compound; system; method; remark; I_IR per cell (in-plane, x + y) [km/mol]
amorphous SiO2 with 4.1 OH per nm²; "band of the Si-O stretch of OH bonded to Si (mixed with the bend of OH bonded to Si; motion of the slab's own bonds; the lower in wavenumber of 2 such; one mode per cell) at the reacting site after the step O-H* + SiCl4 → O-SiCl3* + HCl, 1.5 nm² cell"; PBEsol; "not checked against measurements; one small patch, and a learned potential made the glass; another conformer than in r2SCAN+rVV10; the product may have lower forms; rough, from few k-points"; 410